First-principles data

RPBE//r2SCAN+rVV10 run on initially bare CoSi2(111), ending in a Si-Co-Si trilayer, after adsorbing 8.2 Br per nm², 1.10 nm² cell finished: work function = 5.25 eV, change in work function from the unmodified surface = 0.20 eV
rev-vdW-DF2 run on surface step (CH3)3CNH2* + O* → CH3C(CH2)(CH3)NH2* + OH* on an Ru(0001) slab carrying 9.8 preadsorbed O atoms per nm², periodic surface cell of 1.02 square nanometres finished: C-H distance in the transition state (breaking bond) = 1.36 Å, H-O distance in the transition state (forming bond) = 1.27 Å, magnitude of the transition state's imaginary frequency (rigid slab) = 1462 cm-1, net Bader charge on the adsorbate in the transition state = -0.48 e, zero-point correction to the forward barrier = -0.17 eV
r2SCAN ΔSCF on r2SCAN+rVV10 geometries run on bare (010)-oriented β-Ga2O3 surface, surface O atom (bonded to 2 Ga, and to Hf of the adsorbate; 0.5 Å above the adsorbate-free surface's top heavy atom) beside intact adsorbed HfCl4, surface concentration Γ = 0.73 nm⁻² (remark: its lab check passed, but had no case like this; the surface is metastable, as it has a lower form; at best metastable, as a reacted form is lower; a bond of the surface opens) finished: core-level O 1s binding energy (from the vacuum level of the adsorbate-free surface, calibrated to one measured line) = 537.25 eV, core-level O 1s binding-energy shift (relative to the substrate's own line) = 0.91 eV, initial-state part of the O 1s shift (relative to the substrate's own line) = 1.08 eV, final-state (screening) part of the O 1s shift (relative to the substrate's own line) = -0.17 eV
r2SCAN+rVV10 run on bare monoclinic HfO2(001), C atom (bonded to 3 H and Al; C-Al 1.98 Å) of intact adsorbed AlMe3, coverage 0.95 per nm² (remark: the surface is metastable, as it has a lower form; at best metastable, as a reacted form is lower) finished: shortest bond length C-H = 1.09 Å, longest bond length C-H = 1.10 Å, height above the adsorbate-free surface's top heavy atom = 2.0 Å
rev-vdW-DF2 run on solid Cr(C6H6FN)(CO)3 (C6H6FN has SMILES Nc1ccc(F)cc1), molecular solid, space group: Pnma, formula units per primitive cell: 4 (remark: this method missed its lab check on differences between like compounds; melting and decomposition are ignored; this method overstates metal-organics' vapor pressures, on average over tenfold; a very soft mode may overstate the entropy and pressure; this functional's sublimation energies depend on the pseudopotentials) finished: log10 of the vapor pressure in Pa (25 °C) = -4.1, log10 of the vapor pressure in Pa (100 °C) = 0.1, log10 of the vapor pressure in Pa (150 °C) = 2.0, log10 of the vapor pressure in Pa (200 °C) = 3.6, sublimation temperature at a vapor pressure of 1 Torr = 425 K
LAK on r2SCAN geometries run on amorphous mixed oxide of indium, gallium and zinc in the atomic proportions 3:2:1, H atom (neighbours Zn at 1.67 Å (which has 3 O), In at 2.02 Å (5 O); nearest O at 2.49 and 2.65 Å) at an O vacancy with one H 2.4 Å away (charge -1; as H on metal; the missing O was bonded to 1 In, 1 Ga and 2 Zn; the metals nearest to the vacant site are In at 1.7 Å, In at 1.9 Å, Ga at 2.5 Å, In at 2.5 Å and In at 3.4 Å) (remark: such values missed their lab check, which had only other elements; a learned potential made the glass; it may ionize in a larger cell; metals trap two of the electrons, and in HSE06 such forms are almost never as stable as charge +1) finished: quadrupole coupling C_Q of ²H = 0.053 MHz, field-gradient asymmetry η = 0.31
r2SCAN meta-GGA run on amorphous In-Zn oxide (In:Zn = 1:5), In atom (neighbours O at 2.14, 2.19, 2.23 and 2.42 Å; nearest metal Zn at 3.07 Å; 2.22 Å from the defect) with the most spin in its sphere at an O vacancy holding one H (charge 0; as H on metal; the missing O was bonded to 3 In; nearest metals In at 2.1 Å, In at 2.2 Å, In at 2.8 Å, In at 3.5 Å and Zn at 3.6 Å) (remark: not checked against measurements; a learned potential made the glass; it may ionize in a larger cell; this method's Ga and In couplings were 30 to 70% too small in two measured radicals; the isotropic part lacks core polarization; this form is never the stable one in HSE06) finished: isotropic ¹¹⁵In hyperfine coupling = 6238 MHz, principal ¹¹⁵In hyperfine value (smallest in size) = 6158 MHz, principal ¹¹⁵In hyperfine value (middle in size) = 6161 MHz, principal ¹¹⁵In hyperfine value (largest in size) = 6395 MHz
r2SCAN meta-GGA run on In dangling bond (back-bonded to two As and one O) near the HfO2/In-terminated InAs(001) interface, 0.3 Å into the InAs from interface 1, the upper cation-terminated (001) face of InAs against HfO2, total charge 0, reaction: In• + HCl → In-Cl + H (remark: one path at one site in one model; the released atom ends up bonded, not free; the start is hardly a minimum; not checked against measurements) finished: forward barrier = 0.02 eV
DFT (PBEsol) run on adsorbed Ag2 cluster on the basal plane of monolayer 1T-SnS2, lowest-lying isomer found, unreacted with the support (remark: the same calculation in r2SCAN+rVV10 missed its lab check) finished: binding energy per atom against isolated adatoms (positive if bound) = -0.20 eV, energy to detach one atom as an isolated adatom = -0.41 eV, energy per atom relative to the bulk metal = 1.35 eV, binding energy per atom against free atoms (positive if bound) = 1.74 eV
HSE06 hybrid DFT run on free-standing 2H-MoSe2 monolayer containing Cl_Se next to V_Se in the opposite Se sublayer (remark: a lower bound, as the guest's own compounds aren't counted; not checked against measurements) finished: formation energy when neutral (Mo-rich, with Cl from Cl2 gas) = 0.84 eV, formation energy when neutral (Se-rich, with Cl from Cl2 gas) = 3.15 eV
DD-PBE0 on HSE06 geometries run on monoclinic ZrO2 (P21/c), Cl on O's site next to Y on Zr's site, charge -1, spin 1/2, on the O site with 3 Zr at a mean 2.09 Å, about C1 symmetry, nucleus: Zr with 7 O at 2.06 to 2.29 Å, 3.11 Å from the atom with the most spin finished: net spin on the atom (in its Voronoi cell) = 0.179 electrons
HSE06 hybrid DFT run on α-quartz SiO2 (P3221), As at the Si position neighboring Zr at the Si position (AsSi–ZrSi), charge 0, spin 1/2, about C1 symmetry, nucleus: O with 2 Si at 1.62 to 1.63 Å, 4.22 Å from the atom with the most spin (remark: this charge is never the stable one) finished: isotropic ¹⁷O hyperfine coupling a = -3.78 MHz, axial ¹⁷O hyperfine coupling b (A∥ = a + 2b) = -2.70 MHz, quadrupole coupling eQVzz/h of ¹⁷O = -5.13 MHz, field-gradient asymmetry η = 0.30, net spin on the atom (in its Voronoi cell) = 0.014 electrons, net s spin on the atom (in its PAW sphere) = 0.001 electrons